Computed values

crystal	symmetry	theory	result
triclinic AlPS3Se	P1, #1	DFT-PBEsol	min. optical phonon freq. at Γ (imag. as negative) 76.13 1/cm; average high-frequency dielectric constant 5.876; n∞ (orientational average) 2.424
monoclinic Ta2W	C2/m, #12	PET-OMat-S (machine-learned potential)	volume 17.5 Å3/atom
monoclinic Ca4PBr5	C2/m, #12	DFT-HSE06	formation energy from the elements -2.08 eV atom⁻¹
LaAgF4	P4/mmm	PBE0-1/3	theoretical minimum direct band gap 6.567 eV; median energy of optical excitations 15.69 eV